DFT results

bulk ZnO (P63mc) in which bromine occupies 6.25% of the oxygen positions (impurity density 2.6×10²¹ cm⁻³), periodic array of neutral dopants, at the undoped r2SCAN lattice, no spin-orbit coupling | r²SCAN (remark: not checked against measurements) | dopant scattering potential for electrons (rms matrix element times cell volume, between states 0.60 Å⁻¹ apart and 1.05 eV from the band edge) 65 eV Å³
hydroxylated α-Al2O3 (0001) facet with bridge-bonded OH at a surface concentration of 15.3/nm², surface O atom (bonded to 2 H and 2 Al; donating 2 H bonds to O; level with the adsorbate-free surface's top heavy atom) beside intact adsorbed CF3COOH, coverage 0.73 per nm² | r²SCAN+rVV10 (remark: partly dissociated, with a bond stretched by over 18%) | shortest bond length O-H 0.98 Å | longest bond length O-H 1.22 Å | shortest bond length O-Al 1.87 Å | longest bond length O-Al 2.03 Å | shortest hydrogen-bond length from H to its acceptor (donated to O) 2.01 Å
the reaction CCHCHCCHC* → CHCCHCHC* + C* on Rh(111) precovered with 4.0 N per nm², 1.01 nm² cell | optB88-vdW//rev-vdW-DF2 (remark: not checked against measurements; the layer rearranges into a higher form than its reference, and a lower one may exist) | reaction energy (each species adsorbed separately) 0.19 eV
reaction of the TiO2 model cluster Ti(OH)3-OTi(OH)3 with two molecules of HF in water that breaks the Ti–O bond, 3 further explicit waters, etchant at 1 mol/L, its parts already together, an alternative to the lowest path found, a path on which the metal first binds the new group | LC-ωPBE-D3(BJ)/SMD//B3LYP-D4 (remark: this method missed its lab check; the metal has fewer neighbors than in many solids, so may react far more easily than its film; the metal may hold too few waters; ωB97M-V's barriers on metals are below measured ones; forms with a further bridge, which can be much lower, were left out) | Gibbs energy barrier at 25 °C (largest rise from the reactants or any minimum reached first) 31.8 kJ/mol